Within DFT-r2SCAN, Ga3AlN3Sb in Cm, No. 8 (biaxial ε_∥ = +1.2%, (001) plane) is found to have a near-Fermi-level density of states (DOS, window half-width ≈ 0.2 eV) of 0.020 states/eV per atom, a strain-induced change in total energy of 2.233 meV/atom and an average of the two in-plane principal stresses (tension taken as positive) of 2.032 GPa.

Within DFT-PBEsol, Ag3LuBr6 in R3, No. 146 is found to have an average volume per atom of 26.9 Å³/atom.

cubic CdSe in F-43m, No. 216 (+1.5% uniaxial strain parallel to [110]) was studied in SevenNet-l3i5 (machine-learned potential), where its frequency of the lowest Γ-point optical mode (negative values denote imaginary frequencies) equals 159.2 cm⁻¹.

Ti2MoS5Se in P3m1 was studied in DFT-HSE06 (remark: doubtful: it includes the strain energy of another functional's geometry), where its enthalpy of formation equals -1.11 eV/atom.

PtBiTe in Pmn21 was studied in DFT-HSE06, where its near-Fermi-level density of states (DOS, window half-width ≈ 0.2 eV) equals 0.425 states/eV per atom.

Within r²SCAN+rVV10, Ge3S2Se2Te2 in P3m1, No. 156 is found to have a near-Fermi-level density of states (DOS, window half-width ≈ 0.2 eV) of 0.506 states/eV per atom.

Within DFT-PBEsol, ordered InP0.6As0.2Sb0.2 in R3m, No. 160 is found to have a single-crystal elastic constant C44 of 23.52 GPa, a ν_VRH of 0.302, an empirical Vickers hardness estimate of 3.984 GPa, an aggregate compressional wave velocity V_P of 4.234 km s⁻¹, a transverse sound velocity v_t of the polycrystalline aggregate of 2.256 km s⁻¹ and a θ_D from the mean sound velocity of 248.1 K.

ordered BeSnP0.5As1.5 in C2, No. 5 (biaxial ε_∥ = +1.5%, (001) plane) was studied in DFT-r2SCAN, where its average volume per atom equals 22.1 Å³/atom.

Within DFT (LDA), CrAg3Se4 in P-43m is found to have a theoretical band gap of 0.00 eV.

Within DFT-PBEsol, RbAsCl3F in P1, No. 1 is found to have a Hill-averaged shear modulus G_H of 2.27 GPa, a Hill-averaged Young's modulus of 6.29 GPa, a ν_VRH of 0.384, an aggregate compressional wave velocity V_P of 2.121 km s⁻¹ and a transverse sound velocity v_t of the polycrystalline aggregate of 0.921 km s⁻¹.

Within DFT-PBEsol, Ge2SnN4 in R3m, No. 160 is found to have an electron effective mass of 0.15 mₑ.

Within DFT-PBEsol, Y3Sc2In2N7 in R-3m, No. 166 (remark: without LO-TO splitting) is found to have a top zone-centre optical mode of 592 cm⁻¹.

Within DFT (LDA), Sr2AgMg in P4/mmm, No. 123 (fixed Sr2AgZn cell) is found to have a near-Fermi-level density of states (DOS, window half-width ≈ 0.2 eV) of 0.888 states/eV per atom.

Within PBEsol on HSE06 bands with spin–orbit coupling, CaMgTe2 in R-3m (-2.4% biaxial strain in the (0001) plane) is found to have a μ_n (directional avg., T = 300 K) of 97.53 cm² V⁻¹ s⁻¹, a mean mobility of electrons parallel to the strained plane at T = 300 K of 78.91 cm² V⁻¹ s⁻¹, an out-of-plane electron mobility at 300 K under in-plane strain of 134.8 cm² V⁻¹ s⁻¹, an orientation-averaged mobility of holes at 300 K of 75.98 cm² V⁻¹ s⁻¹, a hole mobility at 300 K averaged over directions in the strained plane of 96.25 cm² V⁻¹ s⁻¹ and a hole mobility μ_⊥ at 300 K (perpendicular to the strain plane) of 35.44 cm² V⁻¹ s⁻¹.

PbSn4SeTe4 in I4mm, No. 107 was studied in PET-OMAD-S (machine-learned potential), where its average volume per atom equals 30.6 Å³/atom.

Within DFT-r2SCAN, YAg2Zn2 in I4/mmm (+2.4% biaxial strain in the (110) plane) is found to have a near-Fermi-level density of states (DOS, window half-width ≈ 0.2 eV) of 0.502 states/eV per atom, a strain-induced change in total energy of 10.37 meV/atom and an average of the two in-plane principal stresses (tension taken as positive) of 3.523 GPa.